compound  symmetry  method  shear modulus [GPa]  modulus of elasticity [GPa]
MgNb6In2  I4/mmm  r2SCAN meta-GGA  27  75